DFT results

At the DFT (PBEsol) level, a cobalt-on-platinum substitution (Co$_{Pt}$) (next to 5 Pt, 8 Sc and 1 Zn) in Sc$_5$Pt$_4$Zn (P4/mmm) (substituted fraction x = 1/16) shows a substitutional energy of 1.78 eV.